Computed values

InGaAsSb [R3m], (11-20) slab, 8.8 Å film | LDA (remark: doubtful: it includes the strain energy of another functional's geometry) | γ_surf: 0.50 J m-2
ZrTi5N6 [C2/m], (010) surface, 4.6 Å film | PBE | γ_surf: 2.83 J m-2
WMo₃N₄ [P-6m2], (11-20) slab, 5.7 Å film | PBEsol | γ_surf: 2.67 J m-2
zinc-blende GaN [F-43m], (110) surface, 4.8 Å film | PET-OMAD-S (machine-learned potential) | γ_surf: 1.94 J m-2
B11 TiCu, (1 0 0) slab, 7.8 Å film | PW91 | γ_surf: 2.25 J m-2
Sc₄InGa [P-6m2], (11-20) slab, 9.9 Å film | MACE-MPA-0 (machine-learned potential) | γ_surf: 1.10 J m-2
Pb₄CdTe₅ [I4/m], (1 1 0) slab, 7.1 Å film | PBEsol | γ_surf: 0.31 J m-2
cobalt monoboride [Pnma], (1 0 0) slab, 10.3 Å film | PBE | γ_surf: 3.03 J m-2